At the DFT (PBEsol) level, selenium on the fluorine site (site 5 of 6) in AuAs$_2$F$_{12}$ (P-1, triclinic) (1 in every 24 substituted) shows a near-Fermi-level density of states (DOS, window half-width ≈ 0.4 eV) of 0.152 states/eV per atom.
According to r²SCAN+SOC, neutral hafnium on the niobium site (site 1 of 3) in Hf$_2$Ti$_3$Nb$_3$C$_4$ (P3m1, trigonal) (48-atom host supercell) has a near-Fermi-level density of states (DOS, window half-width ≈ 0.4 eV) of 0.611 states/eV per atom.